With r²SCAN, we obtain for substitutional Ru on W sites at the WSi₂(110)/TiN(111) interface (tetragonal WSi₂, N-terminated TiN) (substituting for W 2.3 Å from the interface plane, one solute atom per 0.71 nm², matched at 4:9 surface cells, rotated by 0.2°, TiN strained by 1.2% and 0.4%) (remark: not checked against measurements; an idealized interface, with no sites tried inside the TiN) a solute binding energy relative to a substitutional site in bulk WSi₂, negative if bound of -1.49 eV.